Simulation summary

Q: What does HSE06 hybrid DFT give for a (010) film of Hg3ZnS4 (about 8 Å thick (on the ordered crystal's own axes), with Te for the outermost S)?
A: The IP is 5.45 eV.

Task: estimate the r2SCAN meta-GGA result for a (010)-oriented surface of Rb2CuVS4 [Fddd, No. 70] (9.9 Å thin film).
Answer: IP 4.44 eV

Task: estimate the r2SCAN+SOC result for the (010) surface of TlCdSb [Pnma] (4.9 Å film).
Answer: IP 4.10 eV

Q: What does HSEsol give for a (11-20)-oriented surface of Sr2PtNiO6 [R-3, No. 148] (5.6 Å thin film)?
A: The IP is 6.07 eV.

Task: estimate the DFT-LDA result for a (10-10)-oriented surface of Cs2CaCdI6 [P-3m1, No. 164] (21.4 Å thin film).
Answer: IP 5.68 eV

Q: What does GGA-PBEsol give for a (10-10)-oriented surface of SnGe [P63mc, No. 186] (H-passivated thin film, t = 11.2 Å)?
A: The IP is 4.42 eV.

Task: estimate the r2SCAN meta-GGA result for a (10-11)-oriented surface of MgBe2N2 [P-3m1, No. 164] (6.8 Å thin film).
Answer: IP 4.25 eV

Q: What does PBEsol+D3(BJ) give for a free-standing 2D crystal of AlGeTe3 [P-31m, No. 162] (2L)?
A: The IP is 5.17 eV.

Task: estimate the mBEEF result for a (100)-oriented surface of Mg2C3 (dimagnesium tricarbide) [C2/m, No. 12] (9.3 Å thin film).
Answer: IP 4.32 eV

Q: What does PBEsol+D3(BJ) give for a (100)-oriented surface of SrIn2I4 [C2/m, No. 12] (6.1 Å thin film)?
A: The IP is 5.76 eV.

Task: estimate the HSEsol result for the (11-20) surface of CsSrBr3 [R3c] (4.2 Å film).
Answer: IP 7.01 eV

Task: estimate the GGA-PBEsol result for a (111)-oriented surface of diamond (carbon) (H-passivated thin film, t = 4.1 Å).
Answer: IP 4.09 eV

Q: What does HLE16 give for the (11-20) surface of InAl4P4As [R3m] (4.0 Å film)?
A: The IP is 7.12 eV.

Task: estimate the SCAN result for a (010)-oriented surface of CaO2 (calcium dioxide) [Pna21, No. 33] (5.4 Å thin film).
Answer: IP 3.34 eV

Q: What does TASK give for a (001)-oriented surface of MgY2F8 [C2/m, No. 12] (8.6 Å thin film)?
A: The IP is 8.40 eV.

Task: estimate the DFT-LDA result for a free-standing 2D crystal of CdI2 (cadmium diiodide) [P-3m1, No. 164] (4L).
Answer: IP 6.37 eV

Q: What does HSE06 hybrid DFT give for a (010)-oriented surface of In2Al2PSb3 [Cm, No. 8] (4.4 Å thin film)?
A: The IP is 5.54 eV.

Q: What does DFT-LDA give for a free-standing 2D crystal of LaAt3?
A: The IP is 5.83 eV.

Q: What does HSE06 hybrid DFT give for the (010) surface of Cd3S2Se [Fdd2] (6.3 Å film)?
A: The IP is 6.39 eV.

Q: What does r2SCAN meta-GGA give for a (10-10)-oriented surface of Rb2AgCoCl6 [P-3m1, No. 164] (17.8 Å thin film)?
A: The IP is 5.16 eV.

Q: What does HISS give for a (110)-oriented surface of Cd2SSe [I41/amd, No. 141] (7.8 Å thin film) (remark: doubtful: this k-mesh is coarse for a metal)?
A: The IP is 5.85 eV.

Task: estimate the WC result for a (100)-oriented surface of PbSn2Te3 [Immm, No. 71] (4.5 Å thin film).
Answer: IP 4.49 eV

Q: What does r2SCAN+D3(BJ)-ATM give for a (100)-oriented surface of Sr2ScO3F [P4/nmm, No. 129] (8.0 Å thin film)?
A: The IP is 4.75 eV.

Task: estimate the MS-PBEl result for the (11-20) surface of CsRhSe2 [R3m] (5.8 Å film).
Answer: IP 2.97 eV